{"formula": "Ti2VO4", "sg": "Fdd2", "case": "temperature: 900, grain: 50", "xc": "r²SCAN+U", "four-phonon contribution to the total scattering rate of heat-carrying phonons at 900 K (BTE, r2SCAN+U) [%]": 8.8, "mean free path at which the normalized cumulative κ_ph reaches 0.5 at 900 K in r²SCAN+U BTE calculations [nm]": 10.0}